Simulation summary

- ordered GeSe0.75S0.25 in P-1, Ba-on-Ge substitution, ordered alloy, Wyckoff 2i, site coordination 1 S + 2 Se, d_avg = 2.53 Å: DD-RSH-CAM distance between Ba and its nearest neighbor S in the 0 charge state 3.10 Å, displacement of Ba from the lattice site in charge state 0 0.56 Å